formula, symmetry, functional, largest local moment [Bohr magnetons], net magnetization [T], magnitude of the spin polarisation P at the Fermi energy [%], ferromagnetic stabilization energy relative to the lowest competing magnetic order [meV per magnetic atom]
tetragonal CeFe3Rh12, No. 123, r2SCAN, 3.40, 0.00, 0.0, -8.4